- otherwise H-terminated Si(110), reaction SiH4(g) → SiH3* + H* (dissociative adsorption) at two bonded surface atoms (bare Si and bare Si), 1.25 nm² slab cell: transition-state theory on HSE06-D3(BJ)//r2SCAN+rVV10 with a ωB97M-V cluster correction (remark: r2SCAN+rVV10 missed its lab check on barriers) log rate (base 10, s⁻¹ per free site) with the gas at 1 Torr as the initial state, at 400 °C 1.4, log rate (base 10, s⁻¹ per free site) with the gas at 1 Torr as the initial state, at 600 °C 1.7, log rate (base 10, s⁻¹ per free site) with the gas at 1 Torr as the initial state, at 800 °C 2.0, log rate (base 10, s⁻¹ per free site) with the gas at 1 Torr as the initial state, at 1000 °C 2.1, log10 of the rate constant in s⁻¹ from the adsorbed state at 400 °C 8.4, log10 of the rate constant in s⁻¹ from the adsorbed state at 600 °C 9.2
- β-phase Si₃N₄ (0001) surface functionalized with NH₂ at 6.0 groups/nm² and NH at 6.0 groups/nm², etch step (*N)2HfF2 + H2O(g) → (*N)HfF2(OH) + *NH (H2O breaking the Hf-N back bond; once the site has reacted with 1 HF; Hf in place of the reacting Si atom; the site also has a dative bond to *NH; the site also has a dative bond to *NH2), periodic slab with a lateral area of 1.50 nm²: transition-state theory on RPBE//r2SCAN+rVV10 (remark: r2SCAN+rVV10 missed its lab check on barriers; a higher saddle may lie on the way) log10 of the rate of passage through the TS in s⁻¹ per free site from the gas-phase reactant at 1 Torr and 25 °C -24.3, log10 of the rate of passage through the TS in s⁻¹ per free site from the gas-phase reactant at 1 Torr and 250 °C -13.2, log10 of the rate of passage through the TS in s⁻¹ per free site from the gas-phase reactant at 1 Torr and 600 °C -7.2, log10 of the rate constant in s⁻¹ for reaction from the adsorbed state at 25 °C -16.6
- amorphous SiO₂ with an OH coverage of 4.1 nm⁻², etch step (*O)SiF3 + HF(g) → *OH + SiF4(g) (HF breaking the last Si-O back bond; once the site has reacted with 2 HF), initial bond lengths at one Si site: Si–F 1.56, 1.57, 1.57 Å, Si–O 1.60 Å, cell area 1.45 nm²: transition-state theory on RPBE//r2SCAN+rVV10 (remark: r2SCAN+rVV10 missed its lab check on barriers; a lower path may exist; one patch of a glass that a learned potential made; one site of one small amorphous model; the surface is metastable, as it has a lower form) lg(r/s⁻¹) per free surface site at 25 °C, starting from the gas at a pressure of 1 Torr -16.1, lg(r/s⁻¹) per free surface site at 250 °C, starting from the gas at a pressure of 1 Torr -8.3, lg(r/s⁻¹) per free surface site at 600 °C, starting from the gas at a pressure of 1 Torr -4.0, log10 of the rate constant (s⁻¹) from the adsorbed state at 25 °C -9.6, log10 of the rate constant (s⁻¹) from the adsorbed state at 250 °C -0.2
- otherwise H-terminated Si(110), reaction C2H2(g) → C2H2* (addition to dangling bonds; one C atom bonds to each site) at two top atoms that surface each other across a trough (bare Ge and bare Ge), 1.25 nm² slab cell: transition-state theory on r2SCAN+rVV10 (remark: this method missed its lab check on barriers; a lower path may exist) log rate (base 10, s⁻¹ per free site) with the gas at 1 Torr as the initial state, at 400 °C 4.4, log rate (base 10, s⁻¹ per free site) with the gas at 1 Torr as the initial state, at 600 °C 4.4, log rate (base 10, s⁻¹ per free site) with the gas at 1 Torr as the initial state, at 800 °C 4.4, log rate (base 10, s⁻¹ per free site) with the gas at 1 Torr as the initial state, at 1000 °C 4.5